DFT results

- isolated zinc adatom at a B step on Zn(0001): RPBE (remark: the same calculation in r2SCAN+rVV10 missed its lab check on barriers) hopping activation energy on the upper side of the step, on the terrace 0.013 eV, migration barrier along the step bottom, by hopping 0.199 eV, barrier for adatom descent by rolling over the step edge, from the upper-edge site 0.007 eV, Ehrlich–Schwoebel barrier for hopping (step-descent saddle energy minus terrace saddle energy) -0.006 eV, Ea for step descent by exchange (initial state at the upper step edge) 0.171 eV, additional step-edge barrier for exchange descent, taken as descent saddle energy minus terrace saddle energy 0.158 eV
- individual Bi adatom at the Al(111) B-step with triangular microfacets: RPBE (remark: the same calculation in r2SCAN+rVV10 missed its lab check on barriers) hopping activation energy on the upper side of the step, on the terrace 0.169 eV, migration barrier along the step bottom, by hopping 0.495 eV, barrier for adatom descent by rolling over the step edge, from the upper-edge site 0.344 eV, Ehrlich–Schwoebel barrier for hopping (step-descent saddle energy minus terrace saddle energy) -0.005 eV
- individual Pt adatom at the Os(0001) B-step with triangular microfacets: PBEsol (remark: the same calculation in r2SCAN+rVV10 missed its lab check on barriers) hopping activation energy on the upper side of the step, on the terrace 0.391 eV, migration barrier along the step bottom, by hopping 0.788 eV, barrier for adatom descent by rolling over the step edge, from the upper-edge site 0.316 eV, Ehrlich–Schwoebel barrier for hopping (step-descent saddle energy minus terrace saddle energy) -0.178 eV
- individual Hf adatom at the Pt(111) B-step with triangular microfacets: PBEsol (remark: the same calculation in r2SCAN+rVV10 missed its lab check on barriers; the adatom is metastable, as it's lower once it enters or rearranges the surface) hopping activation energy on the upper side of the step, on the terrace 0.186 eV, migration barrier along the step bottom, by hopping 0.655 eV, barrier for adatom descent by rolling over the step edge, from the upper-edge site 0.761 eV, Ehrlich–Schwoebel barrier for hopping (step-descent saddle energy minus terrace saddle energy) 0.940 eV, Ea for step descent by exchange (initial state at the upper step edge) 0.078 eV, additional step-edge barrier for exchange descent, taken as descent saddle energy minus terrace saddle energy 0.257 eV
- single In adatom at a type-A step edge (square microfacet) of Rh(111): PBEsol (remark: the same calculation in r2SCAN+rVV10 missed its lab check on barriers) hopping activation energy on the upper side of the step, on the terrace 0.083 eV, migration barrier along the step bottom, by hopping 0.381 eV, barrier for adatom descent by rolling over the step edge, from the upper-edge site 0.306 eV, Ehrlich–Schwoebel barrier for hopping (step-descent saddle energy minus terrace saddle energy) 0.260 eV, Ea for step descent by exchange (initial state at the upper step edge) 0.870 eV, additional step-edge barrier for exchange descent, taken as descent saddle energy minus terrace saddle energy 0.824 eV
- single Mo adatom at a close-packed step of Nb(110): PBEsol (remark: the same calculation in r2SCAN+rVV10 missed its lab check on barriers; the adatom is metastable, as it's lower once it enters or rearranges the surface) hopping activation energy on the upper side of the step, on the terrace 0.367 eV, migration barrier along the step bottom, by hopping 0.396 eV, barrier for adatom descent by rolling over the step edge, from the upper-edge site 1.640 eV, Ehrlich–Schwoebel barrier for hopping (step-descent saddle energy minus terrace saddle energy) 1.030 eV, Ea for step descent by exchange (initial state at the upper step edge) 0.176 eV, additional step-edge barrier for exchange descent, taken as descent saddle energy minus terrace saddle energy -0.434 eV
- individual Ag adatom at the Ir(111) B-step with triangular microfacets: RPBE (remark: the same calculation in r2SCAN+rVV10 missed its lab check on barriers) hopping activation energy on the upper side of the step, on the terrace 0.087 eV, migration barrier along the step bottom, by hopping 0.315 eV, barrier for adatom descent by rolling over the step edge, from the upper-edge site 0.259 eV, Ehrlich–Schwoebel barrier for hopping (step-descent saddle energy minus terrace saddle energy) 0.125 eV
- single Mn adatom at a type-A step edge (square microfacet) of Hf(0001): RPBE (remark: the same calculation in r2SCAN+rVV10 missed its lab check on barriers; functionals disagree on its spin; the slab's magnetism may be an artefact) hopping activation energy on the upper side of the step, on the terrace 0.054 eV, Ea for step descent by exchange (initial state at the upper step edge) 0.868 eV, additional step-edge barrier for exchange descent, taken as descent saddle energy minus terrace saddle energy 0.832 eV
- isolated magnesium adatom at an A step on Mg(0001): RPBE (remark: the same calculation in r2SCAN+rVV10 missed its lab check on barriers) hopping activation energy on the upper side of the step, on the terrace 0.031 eV, migration barrier along the step bottom, by hopping 0.220 eV, barrier for adatom descent by rolling over the step edge, from the upper-edge site 0.071 eV, Ehrlich–Schwoebel barrier for hopping (step-descent saddle energy minus terrace saddle energy) 0.019 eV, Ea for step descent by exchange (initial state at the upper step edge) 0.006 eV, additional step-edge barrier for exchange descent, taken as descent saddle energy minus terrace saddle energy -0.046 eV
- single Ni adatom at a close-packed step of Ag(100): RPBE (remark: the same calculation in r2SCAN+rVV10 missed its lab check on barriers; the adatom is metastable, as it's lower once it enters or rearranges the surface; functionals disagree on its spin) hopping activation energy on the upper side of the step, on the terrace 0.729 eV, migration barrier along the step bottom, by hopping 0.466 eV, barrier for adatom descent by rolling over the step edge, from the upper-edge site 0.841 eV, Ehrlich–Schwoebel barrier for hopping (step-descent saddle energy minus terrace saddle energy) 0.128 eV, Ea for step descent by exchange (initial state at the upper step edge) 0.208 eV, additional step-edge barrier for exchange descent, taken as descent saddle energy minus terrace saddle energy -0.506 eV
- a single Au adatom at a B step (with a triangular microfacet) of Ru(0001): RPBE (remark: the same calculation in r2SCAN+rVV10 missed its lab check on barriers) hopping activation energy on the upper side of the step, on the terrace 0.098 eV, migration barrier along the step bottom, by hopping 0.384 eV, barrier for adatom descent by rolling over the step edge, from the upper-edge site 0.307 eV, Ehrlich–Schwoebel barrier for hopping (step-descent saddle energy minus terrace saddle energy) 0.213 eV
- a single Fe adatom at an A step (with a square microfacet) of Re(0001): RPBE (remark: the same calculation in r2SCAN+rVV10 missed its lab check on barriers) hopping activation energy on the upper side of the step, on the terrace 0.266 eV, migration barrier along the step bottom, by hopping 0.696 eV, Ea for step descent by exchange (initial state at the upper step edge) 0.713 eV, additional step-edge barrier for exchange descent, taken as descent saddle energy minus terrace saddle energy 0.573 eV